Simulation summary

## clean m-HfO2(-111), surface Hf atom (bonded to 6 O, and to F of the adsorbate; 1.3 Å below the adsorbate-free surface's top heavy atom) beside reacted CF2 (split into CF (on Hf and O) and F (on Hf)), at a coverage of 0.76/nm²
PBEsol ΔSCF on r2SCAN+rVV10 geometries results
remark: its lab check passed, but had no case like this; other products may be lower; less sure for a transition metal in a compound
Hf 4f7/2 CLS relative to the substrate component: -0.12 eV